DFT results

PET-OMat-S (machine-learned potential) predicts that Fe9Ge in C2/m, No. 12 (under 20 GPa pressure) (remark: without LO-TO splitting) has a highest optical phonon frequency at Γ of 380 1/cm.

PET-OMat-S (machine-learned potential) predicts that Nb3MoO6 in R3, No. 146 (remark: doubtful: the cell is unstable against strain in DFT) has an elastic modulus C11 of 215.9 GPa, an elastic modulus C12 of 211.9 GPa, an elastic modulus C13 of 203.3 GPa, an elastic modulus C33 of 295.1 GPa and an elastic modulus C44 of 129.8 GPa.

HISS+SOC gives Al4NP2As in Pmm2, No. 25 (under uniaxial strain of -1% in the [001] direction) a calculated bandgap of 1.93 eV.

HSE predicts that W3VN4 in P3m1, No. 156 has a density of states within about 0.2 eV of the Fermi energy of 0.460 states/eV per atom, a spin polarisation of the electronic states near the Fermi level of 35.69 % and a maximum local spin moment of 1.091 μB.

PET-OMAD-S (machine-learned potential) gives LuInS2 in R3m, No. 160 (using the LuInSe2 cell parameters) (remark: without LO-TO splitting) a highest optical phonon frequency at Γ of 244 1/cm.

RS-DDH gives Rb3Ag2AuCl6 in C2/m, No. 12 (using the K3Ag2AuCl6 cell parameters) a calculated minimum vertical band gap of 7.140 eV.

r²SCAN gives Pt3GeSi2 in Cm, No. 8 an average of the 4 shortest interatomic distances from the Ge site of 2.623 Å.

PET-MAD-S 1.6 (machine-learned potential) gives V2In in I4/mmm (-2% biaxial strain in the (001) plane) an elastic strain energy of 7.924 meV/atom and a mean in-plane stress σ∥ (positive = tensile) of -4.056 GPa.

r²SCAN predicts that TaRuNiCu in Pmmm, No. 47 (-1.6% (001) biaxial strain) has a min. optical phonon freq. at Γ (imag. as negative) of 140.0 1/cm.

HSE06+D3(BJ) gives ZrTe2S in P2_1/m, No. 11 a ΔEf of -1.08 eV per atom.

PET-OMAD-S (machine-learned potential) predicts that ZnInGaTe4 in I-4, No. 82 has a bulk modulus of 36 GPa.

PET-MAD-S 1.6 (machine-learned potential) gives Cd2Be3S3Se2 in R3m, No. 160 a cell volume per atom of 19.5 A^3/atom.

GGA-PBEsol predicts that Mg2Pb2S3Se in R3m, No. 160 has a hole conductivity effective mass (directional harmonic mean) of 0.716 mₑ.

HSE gives In2AlGa3As4P2 in Cm, No. 8 a mass per unit volume of 4.801 g/cm^3, a mean nearest-neighbour distance of 2.468 Å, a unit-cell parameter a of 21.21 Å, a b of 4.066 Å, a cell parameter along the c axis of 7.034 Å and an interaxial angle β in the conventional cell of 109.3 degrees.

SevenNet-l3i5 (machine-learned potential) gives Sc4Sb3Se in Pmm2, No. 25 a ΔEf of -1.15 eV per atom.

MS-B86bl gives Sc2C in P6_3/mmc, No. 194 a cell volume per atom of 18.5 A^3/atom.

GGA-PBEsol gives Hf3Pd3Cu2AuIn3 in Imm2 a ΔEf of -0.50 eV per atom.

HSE predicts that GaAlAs2 in P3m1, No. 156 ((0001)-plane biaxial strain: +1.5%, cell clamped out of plane) has a calculated bandgap of 1.38 eV.

MACE-MPA-0 (machine-learned potential) gives MoSi4C5 in P3m1, No. 156 a G_VRH of 111.3 GPa, a VRH-averaged elastic modulus E of 279.9 GPa, an elastic modulus C11 of 368.3 GPa, an elastic modulus C12 of 98.54 GPa, an elastic modulus C13 of 97.33 GPa and an elastic modulus C33 of 410.4 GPa.

PET-MAD-S 1.6 (machine-learned potential) gives Ga4N3As in P3m1, No. 156 (under uniaxial strain of -3% in the [1-100] direction) a min. optical phonon freq. at Γ (imag. as negative) of 63.43 1/cm.

optB88-vdW predicts that BaCuSn3 in I4mm, No. 107 (+0.5% (100) biaxial strain) has a cell volume per atom of 28.0 A^3/atom.

SOGGA predicts that In3B2NAs4 in R3m, No. 160 has a density of states within about 0.2 eV of the Fermi energy of 0.246 states/eV per atom.

r²SCAN gives Hf2TiGeC4 in P3m1, No. 156 a calculated bandgap of 1.15 eV.

RPA@r2SCAN gives Ca4H6BrCl in C2/m a ΔEf of -1.12 eV per atom.

r²SCAN predicts that CaTaIr in P4/nmm, No. 129 (using the CaHfIr cell parameters) has a phonon-limited basal-plane resistivity at 300 K of 12.35 uOhm cm, a ρc (phonon-limited, 300 K) of 72.19 uOhm cm, an electron-phonon coupling constant λ of 0.220 and a conduction-electron mean free path at 300 K of 10.45 nm.

SevenNet-l3i5 (machine-learned potential) predicts that PdPbBr6 in R-3m, No. 166 has an elastic modulus C44 of 7.17 GPa, a Poisson's ratio (Voigt–Reuss–Hill average) of 0.340, an isotropic aggregate VP of 2.090 km/s, a polycrystalline transverse sound velocity of 1.030 km/s and a θD from elastic constants of 104.4 K.

r²SCAN gives Sn2Ge4SiC in Fmm2, No. 42 a density of states within about 0.4 eV of the Fermi energy of 0.057 states/eV per atom and a max. Γ phonon freq. (computed cell) of 551.1 1/cm.

optB86b-vdW predicts that RuPt3 in Cmmm, No. 65 has a density of states within about 0.2 eV of the Fermi energy of 1.581 states/eV per atom and an average band velocity magnitude at EF of 3.045 10⁵ m/s.

r²SCAN predicts that CaPb2F6 in Immm, No. 71 has a mass per unit volume of 6.564 g/cm^3, a mean nearest-neighbour distance of 2.415 Å, a unit-cell parameter a of 4.081 Å, a b of 5.777 Å, a cell parameter along the c axis of 12.20 Å and an average of the 8 shortest interatomic distances from the Ca site of 2.402 Å.

evGW0@r2SCAN predicts that K2Au2SeS in Pmc2_1, No. 26 has a calculated bandgap of 3.53 eV.

MACE-MPA-0 (machine-learned potential) gives YTiC in P4/nmm, No. 129 (remark: without LO-TO splitting) a highest optical phonon frequency at Γ of 578 1/cm.

r²SCAN predicts that CsRb2KF4 in Imm2 (remark: doubtful) has a hole conductivity effective mass (directional harmonic mean) of 3.445 mₑ.